First-principles data

1T-ZrSe2 [P-3m1] by r2SCAN+D3(BJ) -> energy relative to the P42/nmc phase -274.0 meV per atom
fluorite TiO2 [Fm-3m] by revPBE (remark: doubtful: it includes the strain energy of another functional's geometry) -> energy relative to the P42/nmc phase 174.1 meV per atom